First-principles data

| formula | symmetry | case | method | remark | result |
|---|---|---|---|---|---|
| (100)-oriented tetragonal Ag<sub>4</sub>Al<sub>5</sub> surface | I4/mmm | film thickness 8.6 Å | DFT-PBEsol | doubtful | density of states within about 0.2 eV of the Fermi energy 0.339 states/eV per atom |
| C54 titanium disilicide | - | - | N12 | - | density of states within about 0.4 eV of the Fermi energy 0.385 states/eV per atom |
| orthorhombic Pt<sub>2</sub>Ni<sub>3</sub>GeSi<sub>3</sub> | Amm2 | - | DFT (r2SCAN) | - | ρ 10.23 g/cm3; average nearest-neighbor distance ⟨d<sub>NN</sub>⟩ 2.368 Å; a-axis lattice constant 3.484 Å; cell parameter along the b axis 10.79 Å; c-axis lattice parameter 6.242 Å; mean Pt–neighbor distance (5 nearest neighbors) 2.514 Å |
| (11-20)-oriented hexagonal ZrNiCuAl surface | P-6m2 | film thickness 8.3 Å | MACE-MPA-0 (machine-learned potential) | - | surface energy σ 1.76 J m-2 |
| (100)-oriented monoclinic Sc<sub>2</sub>Ga<sub>3</sub>AlN<sub>6</sub> surface | C2/m | film thickness 13.6 Å | hybrid DFT (HSE06) | - | average nearest-neighbor distance ⟨d<sub>NN</sub>⟩ 2.045 Å; geometric slab thickness excluding atomic radii 11.99 Å; shortest interatomic distance d<sub>min</sub> 1.979 Å |
| trigonal Nb<sub>10</sub>Si<sub>6</sub>C | P-31m | neutral native niobium interstitial, 34-atom supercell, elemental reference states | DFT-PBEsol | - | ΔE<sub>f</sub> 5.00 eV |
| (11-20)-oriented rhombohedral Ge<sub>5</sub>SSe<sub>3</sub>Te surface | R3m | film thickness 7.9 Å | hybrid DFT (HSE06) | - | average nearest-neighbor distance ⟨d<sub>NN</sub>⟩ 2.539 Å; geometric slab thickness excluding atomic radii 6.381 Å; shortest interatomic distance d<sub>min</sub> 2.328 Å |
| tetragonal Co<sub>4</sub>Ni | I4/m | - | r2SCAN+rVV10 | - | ΔE<sub>f</sub> -0.01 eV per atom |